scandium iridium germanide Sc6Ir5Ge (Immm) by r2SCAN -> 4p orbital population per Ge atom (occupied states) 3.2, normalized first moment of the occupied Ge 4p projected density of states about E_F -3.42 eV
lithium silver iridium fluoride LiAgIrF6 (C2/c) by r2SCAN -> 4d orbital population per Ag atom (occupied states) 9.9, occupied Ag 4d band center relative to the valence band maximum -1.40 eV, 5d orbital population per Ir atom (occupied states) 6.5, occupied Ir 5d band center relative to the valence band maximum -3.42 eV, 2p orbital population per F atom (occupied states) 5.6, occupied F 2p band center relative to the valence band maximum -5.08 eV
strontium copper titanium sulfide SrCu2TiS4 (I222) by r2SCAN -> 3d orbital population per Cu atom (occupied states) 9.7, occupied Cu 3d band center relative to the valence band maximum -2.58 eV, 3d orbital population per Ti atom (occupied states) 2.6, occupied Ti 3d band center relative to the valence band maximum -3.65 eV, 3p orbital population per S atom (occupied states) 4.9, occupied S 3p band center relative to the valence band maximum -3.87 eV
NiBi (Cmcm) by r2SCAN -> 3d orbital population per Ni atom (occupied states) 9.0, normalized first moment of the occupied Ni 3d projected density of states about E_F -1.66 eV, 6s orbital population per Bi atom (occupied states) 1.9, normalized first moment of the occupied Bi 6s projected density of states about E_F -11.15 eV, 6p orbital population per Bi atom (occupied states) 3.3, normalized first moment of the occupied Bi 6p projected density of states about E_F -3.70 eV
MgCd2P2O8 (P-1) by r2SCAN -> 4d orbital population per Cd atom (occupied states) 10, occupied Cd 4d band center relative to the valence band maximum -6.01 eV, 3p orbital population per P atom (occupied states) 1.0, occupied P 3p band center relative to the valence band maximum -4.82 eV, 2p orbital population per O atom (occupied states) 5.2, occupied O 2p band center relative to the valence band maximum -2.65 eV
Cr-Ni-Rh compound CrNi6Rh2 (C2/m) by r2SCAN -> 3d orbital population per Cr atom (occupied states) 5.0, normalized first moment of the occupied Cr 3d projected density of states about E_F -2.55 eV, 3d orbital population per Ni atom (occupied states) 8.8, normalized first moment of the occupied Ni 3d projected density of states about E_F -2.25 eV, 4d orbital population per Rh atom (occupied states) 8.4, normalized first moment of the occupied Rh 4d projected density of states about E_F -3.25 eV
La-Ga-Sn compound LaGaSn2 (P4/mmm) by r2SCAN -> 5d orbital population per La atom (occupied states) 2.4, normalized first moment of the occupied La 5d projected density of states about E_F -2.71 eV, 4f orbital population per La atom (occupied states) 0.2, normalized first moment of the occupied La 4f projected density of states about E_F -1.27 eV, 4s orbital population per Ga atom (occupied states) 1.4, normalized first moment of the occupied Ga 4s projected density of states about E_F -5.38 eV
Y6PSe3S2 (C2/m) by r2SCAN -> 4d orbital population per Y atom (occupied states) 2.1, 3p orbital population per P atom (occupied states) 3.9, normalized first moment of the occupied P 3p projected density of states about E_F -3.73 eV, 4p orbital population per Se atom (occupied states) 4.7, normalized first moment of the occupied Se 4p projected density of states about E_F -4.87 eV, 3p orbital population per S atom (occupied states) 4.6
strontium rhodium titanium oxide Sr3RhTi2O9 (P4/mmm) by r2SCAN -> 4d orbital population per Rh atom (occupied states) 6.9, normalized first moment of the occupied Rh 4d projected density of states about E_F -4.04 eV, 3d orbital population per Ti atom (occupied states) 2.0, normalized first moment of the occupied Ti 3d projected density of states about E_F -4.26 eV, 2p orbital population per O atom (occupied states) 5.0, normalized first moment of the occupied O 2p projected density of states about E_F -3.33 eV
Ag2NiB2O6 (C2/m) by r2SCAN+U -> 4d orbital population per Ag atom (occupied states) 9.7, occupied Ag 4d band center relative to the valence band maximum -2.05 eV, 3d orbital population per Ni atom (occupied states) 8.1, occupied Ni 3d band center relative to the valence band maximum -2.72 eV, 2p orbital population per B atom (occupied states) 1.0, occupied B 2p band center relative to the valence band maximum -5.01 eV
zirconium titanium tin carbide Zr4Ti2Sn3C3 (C2/c) by r2SCAN -> 4d orbital population per Zr atom (occupied states) 3.0, normalized first moment of the occupied Zr 4d projected density of states about E_F -2.93 eV, 3d orbital population per Ti atom (occupied states) 2.8, normalized first moment of the occupied Ti 3d projected density of states about E_F -2.42 eV, 5s orbital population per Sn atom (occupied states) 1.4, normalized first moment of the occupied Sn 5s projected density of states about E_F -7.73 eV
manganese gallium fluoride MnGaF5 (C2/c) by r2SCAN+U -> 2p orbital population per F atom (occupied states) 5.6, occupied F 2p band center relative to the valence band maximum -4.16 eV
rubidium silver cerium bromide RbAgCeBr5 (C2/c) by r2SCAN+U -> 4p orbital population per Rb atom (occupied states) 6.0, occupied Rb 4p band center relative to the valence band maximum -10.28 eV, 4d orbital population per Ag atom (occupied states) 9.9, occupied Ag 4d band center relative to the valence band maximum -2.25 eV, 5d orbital population per Ce atom (occupied states) 1.6, 4f orbital population per Ce atom (occupied states) 1.2
BaIrGe (P213) by r2SCAN -> 5p orbital population per Ba atom (occupied states) 6.0, normalized first moment of the occupied Ba 5p projected density of states about E_F -13.48 eV, 5d orbital population per Ir atom (occupied states) 8.4, normalized first moment of the occupied Ir 5d projected density of states about E_F -2.25 eV, 4s orbital population per Ge atom (occupied states) 1.6, normalized first moment of the occupied Ge 4s projected density of states about E_F -8.78 eV
Ba-Al-Sn compound Ba7Al4Sn9 (Fmm2) by r2SCAN -> 5p orbital population per Ba atom (occupied states) 6.0, normalized first moment of the occupied Ba 5p projected density of states about E_F -14.14 eV, 3p orbital population per Al atom (occupied states) 2.4, normalized first moment of the occupied Al 3p projected density of states about E_F -3.25 eV, 5s orbital population per Sn atom (occupied states) 1.5, normalized first moment of the occupied Sn 5s projected density of states about E_F -7.33 eV
Mg5GeBr12 (C2/m) by r2SCAN+rVV10 -> 4s orbital population per Ge atom (occupied states) 2.0, occupied Ge 4s band center relative to the valence band maximum -5.95 eV, 4p orbital population per Ge atom (occupied states) 1.7, 4p orbital population per Br atom (occupied states) 5.6, occupied Br 4p band center relative to the valence band maximum -2.43 eV